Simulation summary

PBEsol gives Pd$_2$Au$_8$Ag (C2/m, monoclinic) a density of states within about 0.4 eV of the Fermi energy of 0.315 states/eV per atom. r2SCAN+SOC predicts that Ti$_8$Ta$_2$Al$_4$C$_5$Cl (Cm, monoclinic) (well-separated dopants) has a density of states within about 0.4 eV of the Fermi energy of 0.408 states/eV per atom. HSE06 gives Au substituting for Hg in ThHg3 (P63/mmc) (1 in 18) a density of states within about 0.4 eV of the Fermi energy of 0.457 states/eV per atom. HSE06 gives a neutral Ag vacancy in Mg4La2PtAg (Amm2) (32-atom cell) a density of states within about 0.4 eV of the Fermi energy of 0.513 states/eV per atom. PBEsol predicts that D022 VPt3 (I4/mmm) has a density of states within about 0.4 eV of the Fermi energy of 0.950 states/eV per atom, an electron spin polarization in an energy window around E$_F$ of 16.70 % and a highest spin moment of any atom of 0.504 μ_B. When VPt3 (phase not stated) is measured, the ordered moment is 1 μB (for V, 1.7 K, atomically ordered). HSEsol gives $\mathrm{Pt_{Sn}}$ in D019 Ti$_3$Sn (P6$_3$/mmc, hexagonal) (Pt doping level: 8.33%) (remark: doubtful: the average over energy may be far from the value at the Fermi level itself, and can even change the other way) a density of states within about 0.4 eV of the Fermi energy of 0.695 states/eV per atom. LDA gives In$_3$AlN$_3$P (P3m1, trigonal) a density of states within about 0.4 eV of the Fermi energy of 0.089 states/eV per atom. LDA (VWN) predicts that $\mathrm{Bi_{Te}}$ in In$_2$Te (P-3m1, trigonal) (1 out of 9) (remark: doubtful) has a density of states within about 0.4 eV of the Fermi energy of 0.295 states/eV per atom. r2SCAN gives RhNiGe (F-43m, cubic) a density of states within about 0.4 eV of the Fermi energy of 0.450 states/eV per atom, a G$_H$ of 57.84 GPa, a Young's modulus (Voigt–Reuss–Hill average) of 157.1 GPa, a C11 of 275.9 GPa, a C12 of 138.3 GPa and a C44 of 51.49 GPa. MS1 gives $\mathrm{Pt_{Ni}}$ in PdNi$_2$Ge$_4$ (R-3m, rhombohedral) (1 out of 8) a density of states within about 0.4 eV of the Fermi energy of 0.345 states/eV per atom. r2SCAN gives $\mathrm{Ga_{Si}}$ (site 3 of 3) in Ge$_3$Si$_3$C$_4$ (C2, monoclinic) (1 out of 15) a density of states within about 0.4 eV of the Fermi energy of 0.119 states/eV per atom. SCAN+rVV10 gives BaNi4Au8 (I4/mmm) a density of states within about 0.4 eV of the Fermi energy of 0.808 states/eV per atom. r2SCAN+SOC predicts that $\mathrm{Ta_{Nb}}$ in Cs$_2$RbNbOF$_5$ (I4mm, tetragonal) (1 out of 4) (remark: doubtful: a missing or small moment may come from starting with too little spin, or none) has a density of states within about 0.4 eV of the Fermi energy of 0.281 states/eV per atom. HSE06 gives neutral $\mathrm{Vac_{Ga}}$ (site 2 of 2) in In$_5$Ga$_3$Te$_8$ (I4/mmm, tetragonal) (supercell size: 32 atoms) a density of states within about 0.4 eV of the Fermi energy of 0.326 states/eV per atom. rev-vdW-DF2 predicts that neutral $\mathrm{Vac_{Se}}$ (site 3 of 3) in TaPtSSe$_3$ (P3m1, trigonal) (supercell size: 24 atoms) has a density of states within about 0.4 eV of the Fermi energy of 0.413 states/eV per atom. r2SCAN gives Pd substituting for Ru in Ba2RuIrGa6 (Fm-3m) (1 in 4) a density of states within about 0.4 eV of the Fermi energy of 0.398 states/eV per atom. PBEsol predicts that a neutral Co-on-Al antisite in Zr2Co2Al (P4/mbm) (30-atom cell) has a density of states within about 0.4 eV of the Fermi energy of 0.991 states/eV per atom, an electron spin polarization in an energy window around E$_F$ of -0.69 %, a cell spin magnetic moment of 0.275 μ_B and a highest spin moment of any atom of 0.240 μ_B. HLE17 predicts that neutral $\mathrm{Bi_{Sn}}$ in Fe$_2$SnBiO$_6$ (R3, rhombohedral) (supercell size: 40 atoms) (remark: not the ground state) has a density of states within about 0.4 eV of the Fermi energy of 0.308 states/eV per atom, an electron spin polarization in an energy window around E$_F$ of -99.98 %, a cell spin magnetic moment of 37 μ_B and a highest spin moment of any atom of 3.983 μ_B. rev-vdW-DF2 predicts that PdSe2 (Pa-3) has a density of states within about 0.4 eV of the Fermi energy of 0.573 states/eV per atom. AM05 gives $\mathrm{Zr_{Hf}}$ (3-fold site) in Hf$_4$Bi$_2$SbP (P-3m1, trigonal) (Zr doping level: 25%) a density of states within about 0.4 eV of the Fermi energy of 0.308 states/eV per atom. HSE06 gives Ni substituting for Al in ScAl2Si (P4/mmm) (1 in 16) a density of states within about 0.4 eV of the Fermi energy of 0.333 states/eV per atom. r2SCAN+SOC gives neutral $\mathrm{H_{i}}$ in Y$_3$AgIn$_5$ (P31m, trigonal) (supercell size: 27 atoms) a density of states within about 0.4 eV of the Fermi energy of 0.406 states/eV per atom. HSE06 gives neutral $\mathrm{Si_{Cu}}$ in BaCuSi (P2$_1$3, cubic) (supercell size: 24 atoms) a density of states within about 0.4 eV of the Fermi energy of 0.447 states/eV per atom. r2SCAN+SOC predicts that Sc$_4$Hf$_3$TaN$_8$ (R-3m, rhombohedral) has a density of states within about 0.4 eV of the Fermi energy of 0.252 states/eV per atom. r2SCAN gives GeSi$_{15}$ (R3, rhombohedral) (remark: doubtful) a density of states within about 0.4 eV of the Fermi energy of 0.109 states/eV per atom. r2SCAN+SOC predicts that Pb substituting for Bi in Sc2Zr2BiAs (I4mm) (1 in 5) has a density of states within about 0.4 eV of the Fermi energy of 0.847 states/eV per atom. MS-PBEl gives Au substituting for Cu in L12 PdCu3 (Pm-3m) (3.7% Au) a density of states within about 0.4 eV of the Fermi energy of 0.390 states/eV per atom. LDA predicts that neutral $\mathrm{Vac_{O}}$ in Ca$_2$BiO$_4$ (Fd-3m, cubic) (supercell size: 56 atoms) has a density of states within about 0.4 eV of the Fermi energy of 0.292 states/eV per atom. HSE06 gives MnFeSi (P-62m) a density of states within about 0.4 eV of the Fermi energy of 0.245 states/eV per atom, an electron spin polarization in an energy window around E$_F$ of -46.79 % and a highest spin moment of any atom of 3.561 μ_B. PBEsol predicts that Ba$_3$PbCu$_4$Te$_8$ (I4mm, tetragonal) has a density of states within about 0.4 eV of the Fermi energy of 0.255 states/eV per atom. PBEsol predicts that neutral $\mathrm{Mg_{As}}$ in MgRh$_6$SiAs$_3$ (P-6m2, hexagonal) (supercell size: 33 atoms) has a density of states within about 0.4 eV of the Fermi energy of 0.442 states/eV per atom. r2SCAN gives Ca substituting for Pt (site 2 of 2) in D024 TiPt3 (P63/mmc) (1 in 24) a density of states within about 0.4 eV of the Fermi energy of 0.540 states/eV per atom.